DFT results

| Compound | Symmetry | System | Method | Remark | E_form [eV] |
|---|---|---|---|---|---|
| Bi1 Sb1 Te3 | No. 2 | neutral tellurium vacancy (V_Te) (next to 3 Bi and 3 Sb), pure-element reservoirs, 30-atom supercell | PET-OMat-S+D3(BJ) (machine-learned potential) | - | 1.88 |
| Sr4Au4AsPBi2 | Imm2 | neutral P-on-Au antisite (next to 2 As and 1 P), 24-atom cell, from the pure elements | PBEsol | doubtful | 0.88 |
| ordered Mg0.5Zn0.5O | No. 156 | neutral antisite zinc on the magnesium sublattice (Zn_Mg), biaxially strained by -1.5% in the (0001) plane, supercell of 36 atoms, pure-element chemical potentials | PBE+D3(BJ) | doubtful: it includes the strain energy of another functional's geometry | 2.52 |
| ordered MoSe1.5Te0.5 | No. 156 | neutral tellurium self-interstitial (Te_i), pure-element reservoirs, 24-atom supercell | r2SCAN+D3(BJ) | doubtful: the cells may differ in a second way, such as a distortion that only some of them made, so their differences needn't come from the stated change | 4.03 |
| As1 Ga5 P2 Sb2 | No. 8 | neutral phosphorus vacancy (V_P) (site 1 of 2), pure-element reservoirs, 30-atom supercell | PBEsol | - | 2.83 |
| Pt1 S1 Se1 | - | neutral selenium vacancy (V_Se) in a sheet, pure-element reservoirs, 36-atom supercell | PBEsol | - | 1.82 |
| α-cristobalite SiO2 | No. 92 | neutral silicon vacancy (V_Si), supercell size: 24 atoms, chemical potential limit: O-rich | r²SCAN | - | 7.53 |
| Cl6 Cs1 Pd1 Rb1 | No. 216 | neutral chlorine vacancy (V_Cl), pure-element reservoirs, 36-atom supercell | PET-OMat-S (machine-learned potential) | - | 1.16 |